Calculated properties

formula, symmetry, theory, result
Ga2Ni7Mn3Sc6, #12, r2SCAN, energy lowering from the most stable collinear to a spiral spin structure 16.7 meV per magnetic atom; twist rate of the spin spiral 236 ° per nm; modulation period of the spiral spin structure 15 angstrom; departure from collinearity between the closest mutually rotated neighbouring moments in the spiral 30 deg
Ni4SrO8, #166, r²SCAN+U, energy lowering from the most stable collinear to a spiral spin structure 0.0 meV per magnetic atom; share of the cost of twisting the spins removed by exchange frustration 0.00 %; departure from collinearity between the closest mutually rotated neighbouring moments in the spiral 0.00 deg; twist rate of the spin spiral 0 ° per nm